compound & space group & case & theory & V/N [Å³ per atom] \\
\hline
CdCs2GeTe4 & I-42m, No. 121 & - & MACE-MPA-0 (machine-learned potential) & 41.7 \\
C6H2F4O2 & P21/c, No. 14 & - & rVV10 & 10.4 \\
Pb2FeC6P6 & P-3, No. 147 & - & r2SCAN+rVV10 & 22.3 \\
Al3PAs2 & P-3m1, No. 164 & - & DFT (r2SCAN) & 17.4 \\
TiIrCu4 & F-43m & +1.2% biaxial strain in the (001) plane & HISS & 12.7 \\
AuMnAgAsTe4 & I-4, No. 82 & - & DFT (PBEsol) & 30.3 \\
PdAg & P21/m & - & MACE-MPA-0 (machine-learned potential) & 16.8 \\
SbTeO & I4/mmm, No. 139 & - & TM & 21.6 \\